C15H10ClFO3S (P-1) / r2SCAN+rVV10 / average net Bader charge per C atom: 0.08 e / average net Bader charge per H atom: 0.09 e / average net Bader charge per O atom: -1.30 e / average net Bader charge per S atom: 2.70 e / average net Bader charge per Cl atom: -0.25 e / average net Bader charge per F atom: -0.69 e
Rb3BiPa2O9 (P-3m1) / r2SCAN meta-GGA / average net Bader charge per Rb atom: 0.84 e / average net Bader charge per Bi atom: 2.58 e / average net Bader charge per Pa atom: 2.96 e / average net Bader charge per O atom: -1.23 e
Pd2PtAu2 (C2/m) / r2SCAN meta-GGA / average net Bader charge per Pd atom: 0.11 e / average net Bader charge per Pt atom: -0.13 e / average net Bader charge per Au atom: -0.05 e
CuSbSe (P2_13) / r2SCAN meta-GGA / average net Bader charge per Cu atom: 0.21 e / average net Bader charge per Sb atom: 0.43 e / average net Bader charge per Se atom: -0.64 e
La3BiNSe (P2_1/m) / r2SCAN+rVV10 / average net Bader charge per La atom: 1.61 e / average net Bader charge per Bi atom: -1.71 e / average net Bader charge per N atom: -1.68 e / average net Bader charge per Se atom: -1.44 e
Pt3In2As (Cmcm) / r2SCAN meta-GGA / average net Bader charge per Pt atom: -0.68 e / average net Bader charge per In atom: 0.88 e / average net Bader charge per As atom: 0.26 e
Cu2ZrTeSe2 (C2/m) / r2SCAN meta-GGA / average net Bader charge per Cu atom: 0.26 e / average net Bader charge per Zr atom: 1.86 e / average net Bader charge per Te atom: -0.75 e / average net Bader charge per Se atom: -0.81 e
Ba4YIr3O12 (C2/m) / r2SCAN meta-GGA / average net Bader charge per Ba atom: 1.62 e / average net Bader charge per Y atom: 2.19 e / average net Bader charge per Ir atom: 1.75 e / average net Bader charge per O atom: -1.16 e
Ba3In2 (P4_32_12) / r2SCAN meta-GGA / average net Bader charge per Ba atom: 1.03 e / average net Bader charge per In atom: -1.54 e
LaFe2P2 (I4/mmm) / r2SCAN meta-GGA / average net Bader charge per La atom: 1.53 e / average net Bader charge per Fe atom: 0.44 e / average net Bader charge per P atom: -1.20 e
CrNbO4 (C2/m) / r2SCAN+U / average net Bader charge per Cr atom: 1.93 e / average net Bader charge per Nb atom: 2.78 e / average net Bader charge per O atom: -1.18 e
Pd15Cu4Au (P4/mmm) / r2SCAN meta-GGA / average net Bader charge per Pd atom: -0.07 e / average net Bader charge per Cu atom: 0.31 e / average net Bader charge per Au atom: -0.16 e
PdAu14Sb (Amm2) / r2SCAN meta-GGA / average net Bader charge per Pd atom: -0.01 e / average net Bader charge per Au atom: -0.05 e / average net Bader charge per Sb atom: 0.67 e
FrSbBrF3 (P-1) / r2SCAN meta-GGA / average net Bader charge per Fr atom: 0.93 e / average net Bader charge per Sb atom: 2.06 e / average net Bader charge per Br atom: -0.69 e / average net Bader charge per F atom: -0.77 e
La3Ir2Pd2Sn4 (Immm) / r2SCAN meta-GGA / average net Bader charge per La atom: 1.59 e / average net Bader charge per Ir atom: -1.08 e / average net Bader charge per Pd atom: -1.04 e / average net Bader charge per Sn atom: -0.13 e
ScAlF6 (Fm-3m) / r2SCAN meta-GGA / average net Bader charge per Sc atom: 2.31 e / average net Bader charge per Al atom: 2.65 e / average net Bader charge per F atom: -0.83 e